Computed values

r²SCAN predicts that SrNiScSe3 (space group Cmcm) has a strontium 4d density of states at the Fermi energy per eV per strontium atom of 0.030, a nickel 3d density of states at the Fermi energy per eV per nickel atom of 0.98, a scandium 3d density of states at the Fermi energy per eV per scandium atom of 0.17 and a selenium 4p density of states at the Fermi energy per eV per selenium atom of 0.086.

r²SCAN gives YPd₆Ga₄ (space group P-6m2) an yttrium 4d density of states at the Fermi energy per eV per yttrium atom of 1.06, a palladium 4d density of states at the Fermi energy per eV per palladium atom of 0.28, a gallium 4s density of states at the Fermi energy per eV per gallium atom of 0.083 and a gallium 4p density of states at the Fermi energy per eV per gallium atom of 0.48.

r²SCAN gives HfTi₂Ru (space group Immm) a hafnium 5d density of states at the Fermi energy per eV per hafnium atom of 0.71, a titanium 3d density of states at the Fermi energy per eV per titanium atom of 1.28 and a ruthenium 4d density of states at the Fermi energy per eV per ruthenium atom of 0.19.

r²SCAN gives W₈Mo₂Fe (space group C2/m) a tungsten 5d density of states at the Fermi energy per eV per tungsten atom of 0.33, a molybdenum 4d density of states at the Fermi energy per eV per molybdenum atom of 0.38 and an iron 3d density of states at the Fermi energy per eV per iron atom of 0.41.

r²SCAN predicts that EuPd₂Ge (space group Pnma) has a europium 5d density of states at the Fermi energy per eV per europium atom of 0.37, a europium 4f density of states at the Fermi energy per eV per europium atom of 2.10, a palladium 4d density of states at the Fermi energy per eV per palladium atom of 0.23, a germanium 4s density of states at the Fermi energy per eV per germanium atom of 0.034 and a germanium 4p density of states at the Fermi energy per eV per germanium atom of 0.53.

r²SCAN predicts that W3Al (space group Cmmm) has a tungsten 5d density of states at the Fermi energy per eV per tungsten atom of 0.45 and an aluminum 3p density of states at the Fermi energy per eV per aluminum atom of 0.071.

r²SCAN gives BaSrPtAg (space group Amm2) a barium 5d density of states at the Fermi energy per eV per barium atom of 0.56, a strontium 4d density of states at the Fermi energy per eV per strontium atom of 0.37, a platinum 5d density of states at the Fermi energy per eV per platinum atom of 0.13 and a silver 4d density of states at the Fermi energy per eV per silver atom of 0.020.

r²SCAN predicts that Y₂Rh₂Sb (space group Immm) has an yttrium 4d density of states at the Fermi energy per eV per yttrium atom of 0.43, a rhodium 4d density of states at the Fermi energy per eV per rhodium atom of 0.33, an antimony 5s density of states at the Fermi energy per eV per antimony atom of 0.017 and an antimony 5p density of states at the Fermi energy per eV per antimony atom of 0.23.

r²SCAN gives Mg₂Ag₅Zn₂ (space group P-6m2) a silver 4d density of states at the Fermi energy per eV per silver atom of 0.031 and a zinc 3d density of states at the Fermi energy per eV per zinc atom of 0.004.

r²SCAN predicts that Sc₃MgO (space group Cm) has a scandium 3d density of states at the Fermi energy per eV per scandium atom of 0.83 and an oxygen 2p density of states at the Fermi energy per eV per oxygen atom of 0.041.

r²SCAN predicts that Zn₂InGa₆ (space group C2/m) has a zinc 3d density of states at the Fermi energy per eV per zinc atom of 0.012, an indium 5s density of states at the Fermi energy per eV per indium atom of 0.17, an indium 5p density of states at the Fermi energy per eV per indium atom of 0.30, a gallium 4s density of states at the Fermi energy per eV per gallium atom of 0.085 and a gallium 4p density of states at the Fermi energy per eV per gallium atom of 0.31.

r²SCAN predicts that La₃Au₂Ge₂ (space group C2/m) has a lanthanum 5d density of states at the Fermi energy per eV per lanthanum atom of 1.29, a lanthanum 4f density of states at the Fermi energy per eV per lanthanum atom of 0.12, a gold 5d density of states at the Fermi energy per eV per gold atom of 0.088, a germanium 4s density of states at the Fermi energy per eV per germanium atom of 0.041 and a germanium 4p density of states at the Fermi energy per eV per germanium atom of 0.35.

r2SCAN+rVV10 gives Sr₂Au₂SbAs (space group P-6m2) a strontium 4d density of states at the Fermi energy per eV per strontium atom of 0.029, a gold 5d density of states at the Fermi energy per eV per gold atom of 0.023, an antimony 5s density of states at the Fermi energy per eV per antimony atom of 0.010, an antimony 5p density of states at the Fermi energy per eV per antimony atom of 0.098, an arsenic 4s density of states at the Fermi energy per eV per arsenic atom of 0.012 and an arsenic 4p density of states at the Fermi energy per eV per arsenic atom of 0.060.

r²SCAN gives ThRuAl (space group Pnma) a thorium 6d density of states at the Fermi energy per eV per thorium atom of 0.47, a thorium 5f density of states at the Fermi energy per eV per thorium atom of 0.15, a ruthenium 4d density of states at the Fermi energy per eV per ruthenium atom of 0.37 and an aluminum 3p density of states at the Fermi energy per eV per aluminum atom of 0.27.

r²SCAN predicts that TiNbCr4 (space group F-43m) has a titanium 3d density of states at the Fermi energy per eV per titanium atom of 0.40, a niobium 4d density of states at the Fermi energy per eV per niobium atom of 0.30 and a chromium 3d density of states at the Fermi energy per eV per chromium atom of 0.57.

r²SCAN gives Ag₅SbS₆ (space group C2/m) a silver 4d density of states at the Fermi energy per eV per silver atom of 0.27, an antimony 5s density of states at the Fermi energy per eV per antimony atom of 0.070, an antimony 5p density of states at the Fermi energy per eV per antimony atom of 0.045 and a sulfur 3p density of states at the Fermi energy per eV per sulfur atom of 0.59.